Calculated properties

monoclinic HfO2 (space group P21/c), W on Hf's site next to a vacancy of O, charge 0, spin 1, on the O site with 4 Hf at a mean 2.20 Å, about C1 symmetry, nucleus: Hf with 7 O at 2.04 to 2.25 Å, 3.4 Å from the atom with the most spin
functional: HSE06 hybrid DFT
remark: hardly checked against measurements for such a metal; the isotropic part lacks core polarization
principal component of A(¹⁷⁷Hf) with the smallest absolute value: 10.9 MHz
intermediate-magnitude principal value of the ¹⁷⁷Hf hyperfine tensor: 11.4 MHz
¹⁷⁷Hf A-tensor eigenvalue of largest magnitude: 12.1 MHz